r²SCAN+rVV10 gives NaTl5I6 (space group No. 12) a 6s-projected electron count per Tl site in the occupied bands of 2.0, a centroid of the occupied Tl 6s PDOS (E_VBM = 0) of -4.13 eV, a 6p-projected electron count per Tl site in the occupied bands of 0.9, a 5p-projected electron count per I site in the occupied bands of 5.3 and a centroid of the occupied I 5p PDOS (E_VBM = 0) of -1.65 eV. r2SCAN gives Sc6Mg2CS (space group No. 225) an unscreened Drude plasma frequency ħω_p of 1.53 eV, an energy of the lowest-lying plasmon of 12.99 eV, a percentage of solar radiation absorbed by an opaque slab of 53 %, a visible light transmittance of a 10 nm film of 28 % and a mean imaginary dielectric constant ε₂ due to interband transitions at wavelengths of 800 to 2500 nm of 20.